Simulation summary

| Crystal | Symmetry | Theory | CBM energy minus n-type Fermi-level pinning energy [eV] |
|---|---|---|---|
| Bi2P4O13 | C2/c | the study of doping limits (r²SCAN, against HSE06's band edges) | 1.43 |